Computed values

formula	space group	theory	electron band mass [m_0]
hexagonal LuScO3 (lutetium scandium oxide)	P63/mmc, no. 194	DFT (r2SCAN)	0.89